DFT results

transition-state theory on optB88-vdW//r²SCAN+rVV10 run on pristine W(110), reaction Hf(MeCp)2Me(OMe) → Hf(MeCp)2(OMe)* + Me* (Hf(MeCp)2Me(OMe) = methoxo(methyl)bis(methylcyclopentadienyl)hafnium) at a full inhibitor layer of bis(dimethylamino)dimethylsilane (bound by SiMe2(NMe2)2 → SiC4H12N* + C2H6N*; 1.3 per nm²), 1.48 nm² surface unit cell, gas-phase pressure of 10 Pa (remark: not checked against measurements; an unconfirmed saddle; the inhibitors move aside, over an unknown barrier; with estimated vibrations) finished: log10 of the rate constant of the reaction from the adsorbed state in s⁻¹ (250 °C) = -11.7
transition-state theory on rev-vdW-DF2//r²SCAN+rVV10 run on a-TiO2 (4.1 OH/nm²), reaction O-H* + MoO2Br2 → O-MoOBr2(OH)*, 1.46 nm² surface unit cell, gas-phase pressure of 10 Pa (remark: this method missed its lab check on sticking probabilities; a higher saddle may lie on the way; an unconfirmed saddle; from a constrained structure, not a true saddle; one patch of a glass that a learned potential made; with estimated vibrations) finished: log10 of the rate constant of the reaction from the adsorbed state in s⁻¹ (250 °C) = 5.8